Calculated properties

| compound | symmetry | system | theory | remark | result |
|---|---|---|---|---|---|
| Ba₃Fe₂S₆ | I4/mmm | - | DFT (r2SCAN) | not the ground state | density of electronic states g(E) within roughly 0.4 eV on either side of the Fermi level 0.407 states/eV per atom; spin polarization near the Fermi level -70.43 %; largest local spin magnetic moment μ_spin 3.627 Bohr magnetons |
| Hf2NbRh6Zn3 | Immm | -2.25% uniaxial strain along [010], other dimensions held | DFT-PBEsol | - | density of electronic states g(E) within roughly 0.4 eV on either side of the Fermi level 0.432 states/eV per atom; ΔE vs. the undeformed cell 6.119 meV atom⁻¹; uniaxial stress (tension positive) -6.229 GPa |
| K₂AuBr₃Cl | Amm2 | - | hybrid DFT (HSE06) | - | density of electronic states g(E) within roughly 0.4 eV on either side of the Fermi level 0.302 states/eV per atom; Voigt–Reuss–Hill shear modulus 5.91 GPa; VRH Young's modulus 15.09 GPa; highest phonon frequency at q = 0 for the cell used in the calculation 237.0 cm-1; Poisson's ratio νH in the Hill approximation 0.277; polycrystalline P-wave velocity 2.239 km/s |
| Y4BiAsO4 | Cmmm | - | DFT-PBEsol | - | density of electronic states g(E) within roughly 0.4 eV on either side of the Fermi level 0.142 states/eV per atom; Voigt–Reuss–Hill shear modulus 36.54 GPa; VRH Young's modulus 95.00 GPa; highest phonon frequency at q = 0 for the cell used in the calculation 616.6 cm-1; Poisson's ratio νH in the Hill approximation 0.300; polycrystalline P-wave velocity 4.523 km/s |
| WMoSi₄ | P4/mmm | - | rMS-RPBEl | - | density of electronic states g(E) within roughly 0.4 eV on either side of the Fermi level 0.114 states/eV per atom |
| Ta₂NiAl₃ | P6₃/mmc | - | hybrid DFT (HSE06) | - | density of electronic states g(E) within roughly 0.4 eV on either side of the Fermi level 0.295 states/eV per atom |
| FePtNi₁₀ | C2/m | - | DFT-PBEsol | - | density of electronic states g(E) within roughly 0.4 eV on either side of the Fermi level 1.263 states/eV per atom; spin polarization near the Fermi level -58.03 %; largest local spin magnetic moment μ_spin 2.925 Bohr magnetons |
| NbFeIr₆ | P6̄m2 | - | SCAN | not the ground state | density of electronic states g(E) within roughly 0.4 eV on either side of the Fermi level 0.657 states/eV per atom; spin polarization near the Fermi level 28.85 %; largest local spin magnetic moment μ_spin 3.254 Bohr magnetons |
| Ag2GeTe3 | Cm | - | vdW-DF-cx | - | density of electronic states g(E) within roughly 0.4 eV on either side of the Fermi level 0.289 states/eV per atom |
| Ge₄TeSSe₆ | P3m1 | - | rVV10 | - | density of electronic states g(E) within roughly 0.4 eV on either side of the Fermi level 0.488 states/eV per atom; Voigt–Reuss–Hill shear modulus 11.15 GPa; VRH Young's modulus 29.96 GPa; highest phonon frequency at q = 0 for the cell used in the calculation 280.4 cm-1; Poisson's ratio νH in the Hill approximation 0.343 |
| Sb₂N₄Se₃S | Cm | - | rVV10 | - | density of electronic states g(E) within roughly 0.4 eV on either side of the Fermi level 0.357 states/eV per atom; Voigt–Reuss–Hill shear modulus 6.37 GPa; VRH Young's modulus 16.88 GPa; ΔE_mix vs. C2/m SbN₂Se₂ and C2/m SbN₂S₂ 1.524 meV atom⁻¹; Poisson's ratio νH in the Hill approximation 0.325 |
| Nb₃MoS₈ | R3m | -3% biaxial strain in the (0001) plane | optB88-vdW | - | density of electronic states g(E) within roughly 0.4 eV on either side of the Fermi level 0.630 states/eV per atom |
| MoSi₂C₃ | P6₃mc | - | hybrid DFT (HSE06) | - | density of electronic states g(E) within roughly 0.4 eV on either side of the Fermi level 0.196 states/eV per atom; Voigt–Reuss–Hill shear modulus 143.1 GPa; VRH Young's modulus 356.9 GPa; elastic modulus C11 451.9 GPa; elastic modulus C12 151.6 GPa; elastic modulus C13 96.46 GPa |
| Hf₂SnPtSe₈ | P3m1 | on the lattice of Hf2SnPtS8 | DFT (r2SCAN) | - | density of electronic states g(E) within roughly 0.4 eV on either side of the Fermi level 0.117 states/eV per atom |
| Hf4TaW3Si4 | I-42m | -0.75% biaxial strain in the (001) plane | HISS | - | density of electronic states g(E) within roughly 0.4 eV on either side of the Fermi level 0.337 states/eV per atom; ΔE vs. the undeformed cell 2.672 meV atom⁻¹; mean biaxial stress (tension positive) -3.467 GPa |
| hafnium monoboride | P2₁/m | - | r2SCAN+SOC | - | density of electronic states g(E) within roughly 0.4 eV on either side of the Fermi level 0.466 states/eV per atom |
| antiperovskite La₃InN | Pm3̄m | - | hybrid DFT (HSE06) | - | density of electronic states g(E) within roughly 0.4 eV on either side of the Fermi level 0.353 states/eV per atom |
| Co₁₀TiAl | Imm2 | - | DFT (LDA) | - | density of electronic states g(E) within roughly 0.4 eV on either side of the Fermi level 1.340 states/eV per atom; spin polarization near the Fermi level -40.92 %; largest local spin magnetic moment μ_spin 1.236 Bohr magnetons |
| MnV₂S₄ | P1̄ | - | hybrid DFT (HSE06) | not the ground state | density of electronic states g(E) within roughly 0.4 eV on either side of the Fermi level 0.242 states/eV per atom; largest local spin magnetic moment μ_spin 3.858 Bohr magnetons |
| Ca₂Pd₄SiGeAs₂ | Amm2 | - | DFT-PBEsol | - | density of electronic states g(E) within roughly 0.4 eV on either side of the Fermi level 0.461 states/eV per atom; Voigt–Reuss–Hill shear modulus 30.97 GPa; VRH Young's modulus 84.51 GPa; highest phonon frequency at q = 0 for the cell used in the calculation 346.9 cm-1; ΔE_mix vs. I4mm CaPd₂SiAs and I4mm CaPd₂GeAs -0.330 meV atom⁻¹; Poisson's ratio νH in the Hill approximation 0.365 |
| NbCo | Pmma | - | PBEsol+SOC | - | density of electronic states g(E) within roughly 0.4 eV on either side of the Fermi level 1.126 states/eV per atom |
| hexagonal zirconium monoxide | - | - | DFT (r2SCAN) | - | density of electronic states g(E) within roughly 0.4 eV on either side of the Fermi level 0.053 states/eV per atom |
| Mg₂La₂Ag₂Si₃Ge | C2 | - | r2SCAN+SOC | - | density of electronic states g(E) within roughly 0.4 eV on either side of the Fermi level 0.376 states/eV per atom; ΔE_mix vs. I4̄m2 MgLaAgSi₂ and I4̄m2 MgLaAgGe₂ 0.980 meV atom⁻¹ |
| LaSn | P2₁/m | - | LAK | - | density of electronic states g(E) within roughly 0.4 eV on either side of the Fermi level 0.679 states/eV per atom |